Simulation summary

A neutral C vacancy (next to 2 Si and 2 W) in WTi2SiC4 (space group Pm) (32-atom cell, from the pure elements) was studied in PBEsol, where its formation energy E_f equals 1.5 eV.